Simulation summary

DD-PBE0 on HSE06 geometries gives Sn on Si's site next to interstitial Fe in diamond cubic Si (space group Fd-3m) (charge +1, spin 3/2, about C2v symmetry, nucleus: Si with 4 Si at 2.34 to 2.41 Å and 1 Fe at 2.77 Å, 2.77 Å from the atom with the most spin, mean of 4 alike) an atomic spin population (Voronoi partitioning) of -0.003 electrons.

ωB97X-D3(BJ) gives the gas-phase reaction C6H5NH2 + SiF(OSiH3)3 → HF + Si(OSiH3)3(NHC6H5) (second reactant: a molecular model of a fluoride; surface modeled: silica) a reacting H-N bond length in reactant 1 of 1.01 Å, a Mayer bond order of the first reactant's reacting hydrogen–nitrogen bond of 0.98, a bond distance d(Si–F) (reactant 2, reacting bond) of 1.58 Å, a Si–F Mayer bond order in the second reactant (reacting bond) of 1.22 and a q_Hirshfeld(Si) at the reaction site in reactant 2 of 0.63 e.